r²SCAN+rVV10 predicts that NiBi<sub>3</sub> [P2<sub>1</sub>/m, #11] has a worst-axis resistivity scaling figure of merit ρ<sub>0</sub> × λ of 30.9 ×10⁻¹⁶ Ω m².
DFT (r2SCAN) gives Au<sub>2</sub>InSn [Pmmn, #59] a worst-axis resistivity scaling figure of merit ρ<sub>0</sub> × λ of 15.4 ×10⁻¹⁶ Ω m².
r²SCAN+rVV10 predicts that InTi3Se6 [P-3m1] has a worst-axis resistivity scaling figure of merit ρ<sub>0</sub> × λ of 367 ×10⁻¹⁶ Ω m².
DFT (r2SCAN) gives YRu2P2 [I4/mmm] a worst-axis resistivity scaling figure of merit ρ<sub>0</sub> × λ of 20.1 ×10⁻¹⁶ Ω m².
DFT (r2SCAN) gives MoFeRh<sub>2</sub> [I4/mmm, #139] a worst-axis resistivity scaling figure of merit ρ<sub>0</sub> × λ of 8.68 ×10⁻¹⁶ Ω m² and a transport spin polarization P<sub>t</sub> of -13 %.
DFT (r2SCAN) predicts that Y<sub>5</sub>Pd<sub>2</sub>Sn [I4/mcm, #140] has a worst-axis resistivity scaling figure of merit ρ<sub>0</sub> × λ of 30.8 ×10⁻¹⁶ Ω m².
DFT (r2SCAN) predicts that Zr<sub>4</sub>Ni<sub>3</sub>Ir [Pmm2, #25] has a worst-axis resistivity scaling figure of merit ρ<sub>0</sub> × λ of 19.5 ×10⁻¹⁶ Ω m².
DFT (r2SCAN) gives TiCrAl<sub>6</sub> [P4/mmm, #123] a worst-axis resistivity scaling figure of merit ρ<sub>0</sub> × λ of 21.1 ×10⁻¹⁶ Ω m² and a transport spin polarization P<sub>t</sub> of -45 %.